## tetragonal Tb4SnSe3(100) surface (I4/mmm)
r2SCAN+rVV10 results
work function φ: 3.14 eV

## orthorhombic SrPdIn2(112) surface (Cmcm)
DFT-r2SCAN results
work function φ: 3.54 eV

## tetragonal HfTe(001) surface (P4/nmm)
r2SCAN+rVV10 results
work function φ: 3.50 eV

## CaCu2Sn2 (P4/nmm), (103) surface
DFT-r2SCAN results
work function φ: 4.10 eV